First-principles data

amorphous In-Ga-Zn-O (In:Ga:Zn = 4:2:3), O atom (bonded to 2 In and 2 Zn; 3.10 Å from the defect) at an O vacancy (charge 0; the missing O was bonded to 2 In and 1 Ga; nearest metals Ga at 1.4 Å, In at 1.8 Å, In at 2.3 Å, Zn at 2.7 Å and Zn at 3.4 Å); r²SCAN (remark: such values missed their lab check; a learned potential made the glass); ¹⁷O quadrupole coupling constant (C_Q): -1.88 MHz; quadrupolar asymmetry: 0.60
ZrO2 (P42/nmc), interstitial Na; DD-RSH-CAM (remark: a lower state may be missing; this method missed its lab check on levels); full width at half maximum of the emission band at 300 K for hole capture at charge 0: 0.64 eV